Relaxed structures from a DFT study of these cases:
- an O vacancy with added 2 F near the interface of SiO2 on Si(001) (model 2)
- an O vacancy near the interface of SiO2 on Si(001) (model 2)

They can include metastable forms and reference structures, such as a clean host or a free molecule. Learned potentials proposed many of the starting structures, and made any amorphous part.

A periodic cell (F2H6O83Si167), relaxed in r2SCAN:
258
Lattice="12.1738 0 0 0 12.1738 0 0.0833 -0.0539 29.9199" pbc="T T T"
H 12.132 8.153 0.057
Si 9.107 6.967 0.286
Si 7.053 10.743 0.538
Si 4.141 5.263 0.713
O 7.872 7.942 0.699
Si 0.949 0.401 0.823
O 8.614 5.588 0.976
Si 10.071 3.007 1.097
O 3.926 6.821 1.087
Si 11.201 7.758 1.13
H 3.513 1.235 1.15
Si 4.9 1.759 1.24
Si 0.038 4.089 1.179
O 2.059 11.417 1.154
Si 10.93 11.637 1.276
O 2.992 9.098 1.905
Si 7.324 8.855 1.966
Si 6.155 0.05 2.211
Si 1.141 2.338 2.291
Si 8.751 4.581 2.259
Si 4.754 3.756 2.398
Si 3.563 7.658 2.44
Si 9.929 1.147 2.486
Si 12.082 6.044 2.463
Si 11.016 9.658 2.491
Si 2.525 10.565 2.47
Si 5.603 8.008 3.533
Si 7.935 0.657 3.638
Si 6.754 4.264 3.557
Si 9.046 9.189 3.635
Si 4.366 11.493 3.623
Si 2.959 3.003 3.688
Si 1.813 6.665 3.71
Si 10.299 5.447 3.83
Si 0.652 10.226 3.849
Si 11.657 1.812 3.875
Si 6.136 6.121 4.909
Si 3.68 1.159 4.981
Si 7.314 2.466 5.003
Si 9.649 7.341 5.047
Si 4.943 9.716 5.034
Si 8.497 10.993 5.026
Si 2.398 4.832 5.063
Si 0.054 12.11 5.138
Si 10.98 3.646 5.17
Si 1.229 8.42 5.174
Si 4.295 5.473 6.317
Si 1.898 0.561 6.426
Si 5.487 1.823 6.357
Si 9.116 3.026 6.434
Si 7.864 6.696 6.409
Si 11.505 7.882 6.437
Si 3.105 9.087 6.412
Si 6.71 10.359 6.415
Si 10.338 11.54 6.409
Si 0.621 4.264 6.496
Si 6.093 0.007 7.746
Si 4.88 3.652 7.723
Si 9.736 1.187 7.771
Si 1.25 2.393 7.78
Si 8.498 4.865 7.77
Si 12.139 6.083 7.823
Si 3.678 7.263 7.751
Si 7.278 8.523 7.77
Si 10.934 9.723 7.782
Si 2.479 10.913 7.779
Si 7.915 0.58 9.117
Si 11.58 1.772 9.123
Si 3.064 3.032 9.122
Si 6.683 4.243 9.13
Si 1.828 6.708 9.125
Si 5.462 7.908 9.133
Si 9.103 9.114 9.126
Si 0.615 10.326 9.116
Si 4.287 11.563 9.124
Si 10.313 5.455 9.159
Si 3.66 1.195 10.493
Si 7.279 2.383 10.471
Si 10.933 3.591 10.466
Si 2.431 4.868 10.46
Si 6.087 6.091 10.479
Si 9.712 7.31 10.491
Si 1.214 8.528 10.507
Si 4.86 9.745 10.491
Si 8.514 10.937 10.491
Si 12.185 12.124 10.511
Si 9.106 2.955 11.816
Si 0.588 4.242 11.787
Si 4.259 5.477 11.821
Si 11.529 7.932 11.85
Si 6.681 10.358 11.842
Si 1.849 0.556 11.871
Si 5.471 1.785 11.87
Si 7.895 6.722 11.853
Si 3.032 9.178 11.866
Si 10.349 11.494 11.867
Si 1.236 2.43 13.131
Si 8.48 4.817 13.094
Si 12.098 6.061 13.123
Si 3.664 7.328 13.145
Si 9.696 1.125 13.205
Si 4.883 3.65 13.177
Si 7.328 8.59 13.219
Si 10.958 9.711 13.318
Si 2.414 10.935 13.345
Si 6.011 12.115 13.261
Si 11.588 1.78 14.437
Si 1.768 6.731 14.373
Si 3.059 3.031 14.498
Si 6.718 4.258 14.529
Si 10.249 5.42 14.464
Si 5.492 7.956 14.513
Si 7.85 0.502 14.584
Si 9.114 9.148 14.699
Si 0.578 10.335 14.755
Si 4.241 11.499 14.752
Si 2.505 4.974 15.682
Si 7.369 2.42 15.838
Si 10.953 3.583 15.756
Si 6.322 6.195 15.814
Si 9.373 7.1 15.876
Si 12.132 0.127 16.003
Si 3.632 1.28 15.967
Si 1.114 8.338 15.965
Si 4.823 9.567 16.117
Si 8.463 10.968 16.14
O 7.837 6.645 16.437
Si 0.576 4.473 16.945
Si 4.179 6.036 17.012
Si 9.337 2.559 17.139
Si 11.446 7.28 17.144
Si 10.084 0.237 17.225
Si 5.535 1.985 17.195
Si 3.154 8.223 17.28
Si 1.756 0.898 17.35
Si 6.716 9.971 17.529
O 12.09 5.843 17.599
O 5.294 3.346 18.056
H 2.133 11.934 18.226
O 5.977 0.862 18.275
Si 1.41 2.993 18.516
O 9.132 3.322 18.596
O 11.283 8.06 18.555
Si 4.221 4.396 18.665
O 2.882 8.533 18.876
O 2.861 3.575 19.008
Si 5.992 11.609 19.02
O 9.873 10.15 19.222
Si 7.222 8.402 19.323
O 6.161 7.151 19.414
O 8.769 7.842 19.425
Si 10.465 11.646 19.393
Si 10.189 8.619 19.582
O 4.503 11.346 19.619
O 0.439 2.98 19.818
O 12.038 11.678 19.841
O 4.803 4.952 20.067
Si 8.862 3.216 20.187
O 7.041 11.702 20.259
O 7.85 1.999 20.501
Si 2.832 8.341 20.485
O 9.627 0.111 20.627
Si 5.288 6.402 20.578
H 6.983 9.193 20.552
O 2.304 0.077 20.779
O 8.148 4.548 20.779
Si 8.095 0.485 21.015
O 10.256 2.948 20.958
O 3.987 7.293 20.951
O 1.353 7.877 20.957
O 10.894 8.597 21.026
Si 3.604 11.279 20.959
Si 11.837 2.776 21.215
O 3.13 9.757 21.188
Si 0.726 12.124 21.153
O 0.1 1.314 21.748
O 6.24 6.065 21.849
Si 12.133 7.887 21.79
O 11.642 6.363 21.989
Si 7.337 4.908 22.137
O 4.509 11.707 22.218
O 0.663 10.987 22.271
O 0.066 3.829 22.357
H 7.926 0.359 22.464
O 6.724 3.562 22.793
Si 12.074 5.257 23.069
F 8.365 5.52 23.167
O 0.115 8.66 23.214
O 5.118 1.591 23.634
Si 0.096 10.244 23.569
Si 4.659 0.046 23.737
O 1.319 5.729 23.664
O 10.775 10.815 23.818
Si 6.226 2.679 24.059
O 11.043 5.252 24.309
O 3.229 12.015 24.474
O 5.77 11.398 24.562
O 8.26 10.669 24.741
O 7.451 1.873 24.756
O 1.055 10.539 24.844
O 9.689 3.164 24.934
O 3.459 5.422 24.951
O 5.926 6.286 25.036
O 6.414 8.881 24.952
O 5.531 3.695 25.096
Si 1.865 5.412 25.141
Si 9.776 11.095 25.056
O 9.719 0.522 25.349
Si 6.783 10.412 25.319
Si 8.879 1.895 25.518
O 1.367 3.913 25.537
Si 10.248 4.562 25.506
Si 4.915 5.115 25.511
Si 2.473 11.009 25.486
O 3.403 9.724 25.819
Si 6.176 7.621 25.916
O 9.17 5.585 26.113
O 1.355 6.579 26.155
O 10.329 10.12 26.219
O 3.103 2.263 26.674
F 11.178 4.236 26.746
O 0.613 1.552 26.781
Si 1.606 2.864 26.758
O 4.878 7.867 26.846
O 7.445 7.385 26.888
O 6.717 10.585 26.947
O 2.222 11.687 26.928
O 8.648 2.189 27.089
H 3.861 2.66 27.118
O 4.794 5.121 27.126
Si 3.788 8.986 27.22
Si 8.32 6.118 27.374
Si 1.153 7.41 27.54
O 12.077 8.485 27.464
Si 11.18 9.855 27.558
Si 0.97 0.216 27.662
O 7.358 4.891 27.836
O 12.034 11.218 27.795
O 2.478 8.295 27.861
O 5.559 2.919 28.109
O 1.356 3.694 28.103
Si 5.834 4.52 28.196
O 5.519 0.29 28.279
O 4.486 10.015 28.272
Si 5.875 10.867 28.336
O 9.324 0.128 28.51
Si 8.865 1.678 28.592
O 9.242 6.625 28.602
O 0.979 6.273 28.697
O 10.075 9.77 28.767
Si 5.887 1.654 29.082
O 1.282 0.725 29.172
Si 1.366 4.782 29.269
O 7.476 1.727 29.413
O 9.87 2.64 29.41
O 5.513 5.127 29.646
Si 9.437 11.064 29.592
O 2.899 4.75 29.831

A periodic cell (F2H6O83Si167), relaxed in r2SCAN:
258
Lattice="12.1738 0 0 0 12.1738 0 0.0833 -0.0539 29.9199" pbc="T T T"
H 12.132 8.154 0.056
Si 9.107 6.967 0.284
Si 7.052 10.743 0.537
Si 4.14 5.263 0.71
O 7.871 7.943 0.698
Si 0.948 0.402 0.821
O 8.614 5.588 0.974
H 3.512 1.236 1.148
Si 10.07 3.007 1.095
O 3.924 6.82 1.085
Si 11.201 7.759 1.129
Si 4.899 1.759 1.238
Si 0.038 4.09 1.178
O 2.058 11.417 1.152
Si 10.929 11.637 1.274
O 2.991 9.098 1.904
Si 7.323 8.856 1.964
Si 6.153 0.05 2.209
Si 1.139 2.338 2.29
Si 8.75 4.581 2.257
Si 4.753 3.756 2.396
Si 3.561 7.657 2.438
Si 9.928 1.147 2.484
Si 12.081 6.044 2.462
Si 11.015 9.658 2.49
Si 2.523 10.565 2.469
Si 5.601 8.008 3.531
Si 7.934 0.658 3.636
Si 6.752 4.264 3.555
Si 9.045 9.189 3.634
Si 4.365 11.494 3.622
Si 2.958 3.003 3.686
Si 1.811 6.665 3.709
Si 10.297 5.448 3.829
Si 0.651 10.226 3.848
Si 11.655 1.813 3.873
Si 6.135 6.122 4.907
Si 3.679 1.16 4.979
Si 7.313 2.467 5.002
Si 9.648 7.341 5.046
Si 4.942 9.717 5.032
Si 8.495 10.993 5.024
Si 2.397 4.832 5.062
Si 0.052 12.11 5.137
Si 10.979 3.646 5.168
Si 1.228 8.421 5.172
Si 4.294 5.473 6.316
Si 1.897 0.561 6.425
Si 5.486 1.824 6.355
Si 9.115 3.027 6.433
Si 7.863 6.697 6.407
Si 11.504 7.882 6.436
Si 3.104 9.088 6.41
Si 6.708 10.359 6.413
Si 10.336 11.54 6.408
Si 0.62 4.265 6.495
Si 6.092 0.007 7.745
Si 4.879 3.652 7.721
Si 3.677 7.264 7.75
Si 9.735 1.187 7.769
Si 1.249 2.393 7.779
Si 8.497 4.866 7.769
Si 12.138 6.083 7.822
Si 7.277 8.524 7.768
Si 10.933 9.723 7.781
Si 2.478 10.913 7.777
Si 7.914 0.58 9.116
Si 11.58 1.772 9.121
Si 3.064 3.033 9.12
Si 6.682 4.243 9.129
Si 1.827 6.709 9.123
Si 5.461 7.909 9.132
Si 9.102 9.114 9.124
Si 0.614 10.326 9.114
Si 4.287 11.564 9.122
Si 10.312 5.455 9.157
Si 3.659 1.195 10.492
Si 7.278 2.384 10.47
Si 10.933 3.592 10.464
Si 2.431 4.868 10.459
Si 6.086 6.091 10.478
Si 9.712 7.31 10.489
Si 1.214 8.528 10.505
Si 4.86 9.746 10.489
Si 8.513 10.938 10.49
Si 12.184 12.125 10.51
Si 9.105 2.955 11.814
Si 0.588 4.242 11.785
Si 4.259 5.477 11.819
Si 11.529 7.932 11.848
Si 6.681 10.359 11.84
Si 1.849 0.556 11.869
Si 5.471 1.785 11.868
Si 7.895 6.722 11.852
Si 3.032 9.178 11.864
Si 10.349 11.494 11.865
Si 1.236 2.43 13.129
Si 8.48 4.817 13.093
Si 12.098 6.061 13.121
Si 3.664 7.328 13.143
Si 9.696 1.125 13.203
Si 4.883 3.65 13.175
Si 7.328 8.59 13.217
Si 10.958 9.711 13.316
Si 2.413 10.935 13.343
Si 6.011 12.115 13.259
Si 11.588 1.78 14.435
Si 1.768 6.731 14.371
Si 3.059 3.031 14.496
Si 6.718 4.258 14.527
Si 10.249 5.42 14.462
Si 5.492 7.956 14.512
Si 7.85 0.502 14.582
Si 9.114 9.148 14.697
Si 0.578 10.335 14.753
Si 4.241 11.498 14.75
Si 2.505 4.973 15.68
Si 7.369 2.421 15.836
Si 10.953 3.583 15.755
Si 6.322 6.195 15.812
Si 9.373 7.1 15.874
Si 12.131 0.127 16.001
Si 3.632 1.279 15.965
Si 1.113 8.338 15.963
Si 4.822 9.566 16.115
Si 8.463 10.967 16.139
O 7.837 6.645 16.435
Si 0.575 4.473 16.943
Si 4.178 6.035 17.01
Si 9.336 2.559 17.137
Si 11.446 7.279 17.143
Si 10.084 0.237 17.224
Si 5.535 1.984 17.193
Si 1.755 0.897 17.348
Si 3.154 8.222 17.278
Si 6.716 9.971 17.527
O 12.09 5.843 17.598
O 5.292 3.344 18.055
H 2.132 11.933 18.224
O 5.979 0.861 18.273
Si 1.409 2.992 18.513
O 9.131 3.322 18.594
O 11.282 8.06 18.553
Si 4.219 4.395 18.663
O 2.881 8.532 18.874
O 2.859 3.575 19.006
Si 5.991 11.609 19.018
O 9.87 10.149 19.221
Si 7.22 8.402 19.321
O 6.159 7.151 19.413
O 8.768 7.841 19.423
Si 10.463 11.645 19.392
Si 10.187 8.618 19.58
O 4.502 11.347 19.617
O 0.437 2.978 19.814
O 12.036 11.676 19.84
O 4.802 4.951 20.065
Si 8.861 3.216 20.186
O 7.04 11.702 20.258
O 7.849 1.998 20.499
Si 2.83 8.341 20.483
O 9.626 0.11 20.626
Si 5.286 6.402 20.577
H 6.982 9.193 20.551
O 2.303 0.077 20.776
O 8.147 4.547 20.778
O 3.985 7.292 20.95
Si 8.094 0.485 21.014
O 10.255 2.948 20.957
O 1.351 7.879 20.954
O 10.892 8.596 21.024
Si 3.603 11.28 20.956
Si 11.836 2.776 21.212
O 3.13 9.757 21.185
Si 0.725 12.124 21.151
O 0.098 1.313 21.746
O 6.238 6.064 21.848
Si 12.132 7.887 21.788
O 11.642 6.363 21.987
Si 7.335 4.907 22.135
O 4.508 11.708 22.215
O 0.664 10.987 22.271
O 0.068 3.829 22.352
H 7.925 0.36 22.463
O 6.723 3.562 22.793
Si 12.074 5.256 23.066
F 8.363 5.52 23.165
O 0.113 8.66 23.212
O 5.114 1.591 23.633
Si 0.095 10.244 23.568
Si 4.658 0.045 23.735
O 1.318 5.728 23.662
O 10.774 10.816 23.817
Si 6.222 2.679 24.058
O 11.042 5.248 24.305
O 3.227 12.013 24.471
O 5.769 11.399 24.559
O 8.259 10.668 24.739
O 7.446 1.873 24.757
O 1.054 10.537 24.843
O 9.683 3.164 24.932
O 3.459 5.429 24.95
O 5.928 6.285 25.037
O 6.412 8.882 24.95
O 5.525 3.695 25.093
Si 1.865 5.414 25.14
Si 9.774 11.095 25.054
O 9.716 0.523 25.347
Si 6.782 10.412 25.316
Si 8.875 1.895 25.517
O 1.371 3.913 25.536
Si 10.246 4.561 25.503
Si 4.914 5.117 25.511
Si 2.473 11.007 25.485
O 3.403 9.722 25.817
Si 6.177 7.622 25.915
O 9.172 5.587 26.112
O 1.351 6.579 26.154
O 10.328 10.121 26.218
O 3.103 2.262 26.68
F 11.177 4.232 26.741
O 0.614 1.552 26.779
Si 1.606 2.864 26.758
O 4.88 7.867 26.847
O 7.448 7.388 26.886
O 6.716 10.586 26.945
O 2.222 11.686 26.926
O 8.646 2.189 27.088
H 3.861 2.665 27.117
O 4.792 5.12 27.125
Si 3.788 8.986 27.218
Si 8.321 6.12 27.372
Si 1.152 7.411 27.538
O 12.077 8.486 27.463
Si 11.18 9.856 27.556
Si 0.97 0.215 27.66
O 7.357 4.894 27.832
O 12.034 11.218 27.794
O 2.478 8.293 27.86
O 5.562 2.92 28.108
O 1.351 3.695 28.102
Si 5.834 4.521 28.195
O 5.519 0.291 28.277
O 4.485 10.016 28.27
Si 5.874 10.868 28.333
O 9.324 0.128 28.508
Si 8.865 1.678 28.591
O 9.243 6.626 28.6
O 0.978 6.274 28.697
O 10.074 9.771 28.766
Si 5.887 1.655 29.08
O 1.282 0.725 29.17
Si 1.365 4.783 29.268
O 7.476 1.726 29.413
O 9.87 2.641 29.408
O 5.514 5.128 29.644
Si 9.436 11.064 29.59
O 2.9 4.75 29.826

A periodic cell (F2H6O83Si167), relaxed in r2SCAN:
258
Lattice="12.1738 0 0 0 12.1738 0 0.0833 -0.0539 29.9199" pbc="T T T"
H 12.103 8.16 0.082
Si 9.082 6.967 0.312
Si 7.065 10.743 0.56
Si 4.125 5.233 0.678
Si 0.954 0.414 0.844
O 7.833 7.904 0.762
O 8.636 5.551 0.956
H 3.535 1.226 1.116
O 3.833 6.775 1.072
Si 4.919 1.752 1.23
Si 10.101 3.01 1.164
Si 11.177 7.764 1.155
O 2.057 11.419 1.159
Si 0.057 4.11 1.257
Si 10.936 11.647 1.296
O 2.981 9.09 1.896
Si 7.307 8.858 2
Si 6.161 0.05 2.221
Si 1.149 2.335 2.328
Si 8.749 4.583 2.274
Si 4.748 3.749 2.384
Si 3.535 7.64 2.426
Si 9.937 1.141 2.525
Si 12.068 6.069 2.507
Si 11.005 9.666 2.509
Si 2.522 10.558 2.469
Si 5.575 7.999 3.528
Si 6.742 4.268 3.553
Si 4.362 11.491 3.622
Si 7.932 0.66 3.656
Si 2.97 3.002 3.7
Si 1.805 6.676 3.736
Si 9.036 9.198 3.655
Si 11.663 1.812 3.907
Si 10.28 5.461 3.854
Si 0.651 10.227 3.856
Si 6.122 6.12 4.908
Si 3.681 1.155 4.987
Si 7.305 2.474 5.006
Si 4.926 9.71 5.031
Si 8.488 10.998 5.042
Si 2.393 4.831 5.07
Si 9.634 7.351 5.066
Si 10.971 3.653 5.183
Si 1.221 8.429 5.191
Si 0.056 12.105 5.155
Si 4.287 5.474 6.323
Si 1.9 0.561 6.435
Si 5.483 1.823 6.362
Si 9.105 3.03 6.439
Si 7.846 6.698 6.413
Si 11.495 7.885 6.446
Si 3.096 9.092 6.421
Si 6.693 10.353 6.412
Si 10.334 11.54 6.416
Si 0.616 4.267 6.503
Si 6.085 0.003 7.744
Si 4.87 3.651 7.726
Si 9.731 1.19 7.77
Si 1.245 2.393 7.783
Si 8.483 4.867 7.773
Si 12.131 6.085 7.828
Si 3.666 7.265 7.755
Si 7.258 8.522 7.77
Si 10.925 9.723 7.786
Si 2.475 10.915 7.787
Si 7.91 0.577 9.108
Si 11.575 1.771 9.123
Si 3.057 3.031 9.126
Si 6.669 4.246 9.134
Si 1.818 6.713 9.129
Si 5.446 7.91 9.137
Si 9.086 9.113 9.114
Si 0.606 10.326 9.114
Si 4.285 11.561 9.125
Si 10.303 5.453 9.155
Si 3.653 1.188 10.49
Si 7.272 2.38 10.458
Si 10.929 3.59 10.463
Si 2.422 4.87 10.459
Si 6.066 6.094 10.483
Si 9.695 7.311 10.474
Si 1.205 8.534 10.509
Si 4.851 9.746 10.495
Si 8.504 10.934 10.479
Si 12.172 12.119 10.507
Si 9.098 2.948 11.803
Si 0.583 4.243 11.786
Si 4.237 5.483 11.829
Si 7.883 6.728 11.84
Si 11.507 7.936 11.83
Si 6.678 10.363 11.835
Si 1.841 0.538 11.86
Si 5.47 1.779 11.855
Si 3.022 9.184 11.87
Si 10.334 11.481 11.857
Si 1.235 2.412 13.106
Si 8.47 4.818 13.064
Si 12.077 6.073 13.102
Si 9.675 1.11 13.187
Si 4.879 3.64 13.155
Si 3.636 7.337 13.158
Si 7.329 8.597 13.209
Si 10.941 9.699 13.313
Si 6.006 12.115 13.254
Si 2.401 10.932 13.359
Si 11.582 1.746 14.389
Si 10.234 5.423 14.433
Si 1.717 6.76 14.378
Si 3.064 2.999 14.469
Si 6.714 4.26 14.493
Si 5.489 7.974 14.491
Si 7.837 0.501 14.588
Si 9.103 9.145 14.709
Si 0.556 10.302 14.757
Si 4.24 11.515 14.751
Si 2.479 4.955 15.588
Si 10.942 3.559 15.671
Si 7.366 2.44 15.821
Si 6.313 6.198 15.762
Si 9.355 7.084 15.872
Si 12.111 0.099 15.965
Si 3.653 1.29 15.992
Si 1.062 8.331 16.035
Si 4.811 9.576 16.098
Si 8.448 10.967 16.155
O 7.817 6.631 16.421
Si 0.581 4.386 16.848
Si 4.147 6.039 16.872
Si 9.356 2.562 17.085
Si 10.078 0.255 17.211
Si 5.561 2.058 17.227
Si 11.396 7.177 17.202
Si 1.749 0.811 17.31
Si 3.163 8.218 17.262
O 12.108 5.744 17.513
Si 6.669 9.999 17.543
O 5.343 3.452 18.056
H 2.131 11.835 18.171
O 6.062 0.953 18.304
Si 1.397 2.897 18.42
O 9.219 3.334 18.543
Si 4.131 4.439 18.522
O 11.134 7.654 18.728
O 2.875 3.459 18.814
O 3.021 8.503 18.882
O 10.254 10.065 18.911
Si 5.996 11.681 19.012
Si 10.59 11.593 19.33
Si 7.099 8.486 19.424
O 6.166 7.135 19.509
O 8.678 8.095 19.63
Si 10.207 8.616 19.606
O 4.497 11.511 19.612
O 0.485 2.939 19.763
O 12.135 11.764 19.835
O 4.337 5.247 19.893
Si 8.941 3.154 20.123
O 7.052 11.649 20.25
O 8.083 1.822 20.39
Si 2.886 8.447 20.497
Si 5.156 6.435 20.588
H 6.68 9.265 20.608
O 9.677 11.95 20.629
O 8.031 4.353 20.727
O 2.336 0.233 20.84
F 5.662 3.23 20.816
O 10.323 3.039 20.935
O 1.391 7.99 20.908
Si 8.198 0.333 20.989
O 10.933 8.745 21.04
Si 3.623 11.416 20.962
O 4.055 7.496 21.121
O 3.102 9.906 21.126
Si 0.76 0.038 21.185
Si 11.901 2.834 21.176
Si 6.664 4.185 21.586
O 0.089 1.381 21.78
O 6.007 5.665 21.75
Si 12.181 7.989 21.751
O 11.712 6.454 21.893
O 4.549 11.767 22.232
O 0.176 3.93 22.255
O 0.695 11.075 22.307
H 8.015 0.286 22.442
O 6.923 3.381 22.951
Si 12.068 5.332 22.983
O 0.18 8.712 23.197
Si 0.13 10.286 23.581
O 1.231 5.795 23.742
Si 4.679 0.024 23.778
O 5.115 1.574 23.781
O 10.798 10.819 23.839
F 8.346 5.306 24.118
O 10.899 5.288 24.088
Si 6.263 2.613 24.207
O 3.246 11.973 24.495
O 5.789 11.349 24.572
O 8.296 10.684 24.79
O 9.666 3.158 24.859
Si 9.623 4.769 24.881
O 5.663 6.361 24.944
O 1.066 10.543 24.882
O 7.434 1.796 24.977
O 6.473 8.861 24.952
O 5.576 3.728 25.137
O 3.317 5.186 25.054
Si 9.817 11.102 25.089
Si 1.733 5.387 25.21
Si 6.816 10.389 25.342
O 9.784 0.53 25.379
Si 4.836 5.097 25.519
Si 2.483 11.002 25.53
Si 8.941 1.897 25.566
O 1.052 3.956 25.61
Si 6.176 7.58 25.87
O 3.406 9.718 25.889
O 1.349 6.59 26.232
O 10.379 10.124 26.247
O 9.515 5.388 26.371
O 2.967 2.461 26.673
O 7.528 7.163 26.656
O 0.518 1.544 26.826
Si 1.422 2.913 26.804
O 5.011 7.939 26.94
O 2.223 11.741 26.942
O 6.731 10.554 26.971
O 8.841 2.257 27.13
O 4.848 5.19 27.137
H 3.675 2.734 27.267
Si 3.843 8.993 27.282
Si 8.408 6.018 27.378
O 12.122 8.507 27.537
Si 1.188 7.424 27.614
Si 11.2 9.859 27.604
Si 0.96 0.228 27.698
O 7.408 4.826 27.854
O 2.546 8.264 27.916
O 12.054 11.213 27.866
O 5.521 2.939 28.114
O 1.104 3.718 28.155
Si 5.859 4.531 28.197
O 5.584 0.309 28.271
O 4.491 10.063 28.326
Si 5.903 10.88 28.357
O 9.314 0.14 28.544
Si 8.926 1.711 28.626
O 9.187 6.688 28.623
O 1.004 6.299 28.782
O 10.071 9.778 28.791
Si 5.917 1.682 29.073
O 1.297 0.756 29.196
Si 1.344 4.787 29.323
O 7.505 1.817 29.385
O 9.94 2.628 29.479
O 5.531 5.145 29.648
Si 9.44 11.073 29.619
O 2.927 4.668 29.736
